DFT results

Within r2SCAN, CaMgIrH5 [P4/nmm] is found to have a mean atomic volume of 10 Å³ per atom.